Calculated properties

r2SCAN+rVV10 predicts that La12CoNi9Ir2Al12 (space group Pm) (species: CH4) has an energy liberated on incorporation of CH4 of 3.41 eV per molecule and a gravimetric CH4 uptake in the first step of 1.0 %.